formula; space group; system; experiment; method; result
tetragonal HfO9Pb3Zr2; P4/mmm; -; -; GGA-PBE; "D_calc 8.564 g/cm3; mean nearest-neighbour distance 2.256 Å; a 4.175 Å; lattice constant c 12.53 Å; avg. NN distance at the Zr site (6 neighbors) 2.091 Å"
InBN2; Pmmn; -; -; rev-vdW-DF2; "D_calc 5.621 g/cm3; mean nearest-neighbour distance 1.621 Å; a 2.860 Å; unit cell dimension b 5.655 Å; lattice constant c 5.612 Å; average distance from the In site to its first coordination shell 2.053 Å"
tetragonal O6SnSr2Ti; P4/mmm; -; -; r²SCAN; "D_calc 5.708 g/cm3; mean nearest-neighbour distance 2.131 Å; a 3.999 Å; lattice constant c 7.966 Å; avg. NN distance at the Sn site (6 neighbors) 2.019 Å"
LaAlPAs; P3m1; -; -; GGA-PBEsol; "D_calc 4.040 g/cm3; mean nearest-neighbour distance 2.547 Å; a 4.143 Å; lattice constant c 7.514 Å; avg. NN distance at the La site (4 neighbors) 2.836 Å"
tetragonal NbNiSi2; I-4m2; -; -; GGA-PBE; "D_calc 6.338 g/cm3; mean nearest-neighbour distance 2.516 Å; a 3.559 Å; lattice constant c 8.597 Å; avg. NN distance at the Si site (12 neighbors) 2.699 Å"
rhombohedral ordered EuIn0.5Al1.5; R-3m; -; -; GGA-PBEsol; "D_calc 6.241 g/cm3; mean nearest-neighbour distance 3.016 Å; a 5.687 Å; lattice constant c 14.24 Å; avg. NN distance at the In site (6 neighbors) 2.886 Å"
cubic Zn3Zr; Pm-3m; -; -; GGA-PBEsol; "D_calc 7.410 g/cm3; mean nearest-neighbour distance 2.834 Å; a 4.008 Å; avg. NN distance at the Zr site (12 neighbors) 2.834 Å"
monoclinic AlGa2P3; Cc; -; -; GGA-PBEsol; "D_calc 3.551 g/cm3; mean nearest-neighbour distance 2.355 Å; a 11.52 Å; unit cell dimension b 6.654 Å; lattice constant c 7.401 Å; conventional unit cell angle β 121.3 degrees"
TaCr5N6; C2/m; -; -; DFT-LDA; "D_calc 8.842 g/cm3; mean nearest-neighbour distance 1.991 Å; a 14.03 Å; unit cell dimension b 2.708 Å; lattice constant c 5.190 Å; conventional unit cell angle β 90.14 degrees"
tetragonal CuIO4; I-42m; -; -; PBE+D3(BJ); D_calc 4.976 g/cm3
trigonal PbS3Sn2; P-3m1; -; -; GGA-PBE; "D_calc 5.815 g/cm3; mean nearest-neighbour distance 2.941 Å; a 4.176 Å; lattice constant c 10.22 Å; avg. NN distance at the Pb site (6 neighbors) 2.993 Å"
orthorhombic O6Sr2TiZr; Pmm2; -; -; GGA-PBEsol; "D_calc 5.193 g/cm3; mean nearest-neighbour distance 2.072 Å; a 4.007 Å; unit cell dimension b 7.942 Å; lattice constant c 4.123 Å; avg. NN distance at the Zr site (6 neighbors) 2.056 Å"
trigonal AuInS2; P3m1; -; -; GGA-PBEsol; "D_calc 6.433 g/cm3; mean nearest-neighbour distance 2.455 Å; a 4.105 Å; lattice constant c 6.650 Å; avg. NN distance at the S site (4 neighbors) 2.530 Å"
cubic CoPt; Pm-3m; -; CoPt (P4/mmm): density 15.5 g/cm³; GGA-PBEsol; "D_calc 16.04 g/cm3; mean nearest-neighbour distance 2.575 Å; a 2.974 Å; avg. NN distance at the Pt site (8 neighbors) 2.575 Å"
Pd4GeSi3; Pm; -; -; GGA-PBE; "D_calc 7.813 g/cm3; mean nearest-neighbour distance 2.468 Å; a 5.668 Å; unit cell dimension b 3.513 Å; lattice constant c 6.218 Å; conventional unit cell angle β 90.02 degrees"
trigonal MoReSSe3; P3m1; -; -; rVV10; "D_calc 7.479 g/cm3; mean nearest-neighbour distance 2.529 Å; a 3.310 Å; lattice constant c 12.90 Å; avg. NN distance at the Re site (6 neighbors) 2.567 Å"
RePt3SSe7; P3m1; -; -; rev-vdW-DF2; "D_calc 9.130 g/cm3; mean nearest-neighbour distance 2.506 Å; a 3.721 Å; lattice constant c 20.58 Å; avg. NN distance at the Re site (6 neighbors) 2.495 Å"
In3ScO6; R-3; R-3 order with 12% unlike pairs; -; GGA-PBE; "D_calc 6.228 g/cm3; mean nearest-neighbour distance 2.126 Å; a 5.526 Å; lattice constant c 29.36 Å"
tetragonal Ba3Si2; P4_32_12; -; -; GGA-PBEsol; "D_calc 4.795 g/cm3; mean nearest-neighbour distance 2.986 Å; a 6.196 Å; lattice constant c 16.89 Å; average distance from the Si site to its first coordination shell 2.432 Å"
tetragonal Cu2Mg; I4/mmm; uniaxially strained by +1.5% along [100]; unstrained Cu2Mg (Fd-3m): density 5.76 g/cm³ (single crystal, 298 K); GGA-PBE; "D_calc 5.820 g/cm3; mean nearest-neighbour distance 2.593 Å; minimum first-shell coordination distance d_min of Cu 2.526 Å; mean transverse strain ε_trans -0.792 %"
orthorhombic AlAsGa3P2Sb; Amm2; -; -; GGA-PBEsol; "D_calc 4.522 g/cm3; mean nearest-neighbour distance 2.410 Å; a 8.027 Å; unit cell dimension b 8.013 Å; lattice constant c 11.30 Å"
Tl3Al; P-6m2; -; -; GGA-PBE; "D_calc 9.484 g/cm3; mean nearest-neighbour distance 3.217 Å; a 3.436 Å; lattice constant c 10.96 Å; avg. NN distance at the Tl site (12 neighbors) 3.453 Å"
Pb2HfSnO6; I4mm; -; -; GGA-PBEsol; "D_calc 9.683 g/cm3; mean nearest-neighbour distance 2.140 Å"
fluorite-type PtAl2; Fm-3m; +1% biaxial strain in the (001) plane; unstrained PtAl2 (Fm-3m): density 7.963 g/cm³ (X-ray); GGA-PBEsol; "D_calc 8.008 g/cm3; mean nearest-neighbour distance 2.560 Å; minimum first-shell coordination distance d_min of Pt 2.560 Å; first-shell Pt bond distance (max.) 2.560 Å; out-of-plane strain normal to (001) -1.201 %"
cubic Br3CsTl; Pm-3m; uniaxially strained by -1.5% along [110]; -; GGA-PBE; "D_calc 4.747 g/cm3; mean nearest-neighbour distance 3.164 Å; minimum first-shell coordination distance d_min of Cs 4.092 Å; first-shell Cs bond distance (max.) 4.187 Å; mean transverse strain ε_trans 0.536 %"
Y2Mn2O7; Fd-3m; +1.5% biaxial strain in the (001) plane; -; GGA-PBEsol; "D_calc 5.447 g/cm3; mean nearest-neighbour distance 1.978 Å; minimum first-shell coordination distance d_min of Y 2.147 Å; first-shell Y bond distance (max.) 2.147 Å; out-of-plane strain normal to (001) -1.142 %"
tetragonal In2Se4Sn; I-4m2; -; -; r²SCAN; "D_calc 5.978 g/cm3; mean nearest-neighbour distance 2.704 Å; a 5.783 Å; lattice constant c 11.04 Å; avg. NN distance at the In site (6 neighbors) 2.823 Å"
chalcopyrite CuSe2Tl; -; -; density 7.11 g/cm³ (chalcopyrite, low-temperature form), a = 5.844, c = 11.65 Å (chalcopyrite, L.T., 298 K); GGA-PBE; "D_calc 6.615 g/cm3; mean nearest-neighbour distance 2.518 Å; a 5.963 Å; lattice constant c 12.03 Å; avg. NN distance at the Tl site (4 neighbors) 2.764 Å"
trigonal Se; P3_121; -; density 4.79 g/cm³ (α, blue, hexagonal, 293 K), a = 4.35, c = 4.96 Å (A8); PBE+D3(BJ); "D_calc 5.419 g/cm3; mean nearest-neighbour distance 2.445 Å; a 4.041 Å; lattice constant c 5.134 Å; shortest Se nearest-neighbor distance 2.445 Å"
hexagonal Mn2Ti; P6_3/mmc; -; a = 4.825, c = 7.917 Å (C14); DFT-LDA; "D_calc 7.382 g/cm3; mean nearest-neighbour distance 2.417 Å; a 4.627 Å; lattice constant c 7.656 Å; avg. NN distance at the Ti site (16 neighbors) 2.751 Å"
NiPt; P-6m2; -; -; DFT-LDA; "D_calc 16.46 g/cm3; mean nearest-neighbour distance 2.586 Å; a 2.668 Å; lattice constant c 4.154 Å; avg. NN distance at the Pt site (12 neighbors) 2.627 Å"
tetragonal Al2CuRu; P4mm; -; -; GGA-PBE; "D_calc 6.698 g/cm3; mean nearest-neighbour distance 2.575 Å; a 3.057 Å; lattice constant c 17.40 Å; avg. NN distance at the Cu site (14 neighbors) 2.786 Å"